Q: What does r2SCAN+rVV10 give for La₄S₃ [R3̄m, #166]?
A: The exfoliation energy is 89.9 meV/Å², the exfoliation energy is 188 meV/atom, the exfoliation energy from a better stacking is 96.3 meV/Å², the layer states at Fermi level is 0.44 per eV per atom and the layer work function is 3.23 eV.

Task: estimate the r2SCAN result for a Ge(TeO₃)₂(001) slab [P2₁/c, #14] (top layer O, then Te).
Answer: surface energy 0.8 J/m²